First-principles data

crystal	space group	method	calculated band gap [eV]
orthorhombic La2InAl2Sb	Imm2	PBE	0.00
orthorhombic Li2AgSb	Cmcm	PBE	0.21